Simulation summary

Within r²SCAN, monoclinic B4 C4 Cd1 Mg1 (No. 10) (remark: doubtful: the cell and its end members may not have kept one structure) is found to have an energy of mixing from MgB2C2 and CdB2C2 in the Pnnm structure of 7.392 meV/atom.